Simulation summary

[HISS] BaNiPb₂ intermetallic [Cmcm]: electronic DOS in a window of about ±0.2 eV centered on the Fermi energy = 0.470 states/eV per atom